Computed values

With r2SCAN+rVV10, we obtain for SnGeSe₂ [P2₁/m, monoclinic] a formation energy of -0.29 eV per atom. With r2SCAN meta-GGA, we obtain for InNbF₅ [Imma, orthorhombic] a formation energy of -2.83 eV per atom.